Simulation summary

gas-phase abstraction from RhCl(CO)2 by GeH3 to form Rh(CO)2 and GeH3Cl by ωB97X-D3(BJ) -> Rh Hirshfeld charge (first product) 0.03 e, newly formed Ge–Cl bond distance in product 2 2.15 Å, second-product Mayer bond order for the newly created Ge–Cl bond 1.01, Hirshfeld (stockholder) charge on the second product's Ge atom 0.33 e